RPBE run on Cl diffusion along the coincidence interface of Rh(111) with Al-terminated α-Al₂O₃(0001), near-coincidence 3:1 cell, rotated through 30°, Al₂O₃ layer under -2.2% and -2.2% in-plane strain (remark: the same calculation in r2SCAN missed its lab check; an idealized interface; the cell's two interfaces act on each other across the thin layer) finished: relative energy of substitutional Cl, referenced to the most stable Cl state there = 0.75 eV, ΔE(Cl_Rh–V_Rh) vs. the lowest-energy Cl configuration there = 0.00 eV